DFT results

When a surface Ru atom (bonded to 6 Al and 4 Ru, and to 2 C of the adsorbate; 0.1 Å above the adsorbate-free surface's top heavy atom; one of 2 alike) beside intact adsorbed pyrrole on pristine RuAl(110) (coverage 1.00 per nm²) is calculated with r2SCAN ΔSCF on r2SCAN+rVV10 geometries (remark: its lab check passed, but had no case like this), the Ru 3d5/2 chemical shift referenced to the substrate's own Ru 3d5/2 line is 0.26 eV, the initial-state component of the Ru 3d5/2 binding energy shift with respect to the substrate line is 0.19 eV and the final-state contribution to the Ru 3d5/2 core-level shift relative to the substrate peak is 0.07 eV.
We ran PBEsol ΔSCF on r2SCAN+rVV10 geometries on a Ru atom (bonded to H and 10 C) of intact adsorbed RuCp2 on Ir(111), with a quarter layer of O in fcc hollows (2×2) (coverage 0.98 per nm²) (remark: not checked against measurements; partly dissociated, with a bond stretched by over 18%; less sure for a transition metal in a compound) and found that its core-level Ru 3d5/2 binding-energy shift (relative to Ru bonded to 10 C in gaseous RuCp2, after adding the adsorbate-free surface's work function) is 0.69 eV.
We ran PBEsol ΔSCF on r2SCAN+rVV10 geometries on a Ru atom (bonded to 4 O) of intact adsorbed RuO4 on clean W(110) surface (coverage 0.88 per nm²) (remark: not checked against measurements; partly dissociated, with a bond stretched by over 18%; at best metastable, as a reacted form is lower; less sure for a transition metal in a compound) and found that its Ru 3d5/2 chemical shift from ruthenium bonded to 4 O in the free RuO4 molecule, vacuum-referenced by adding the adsorbate-free surface's work function is -9.27 eV.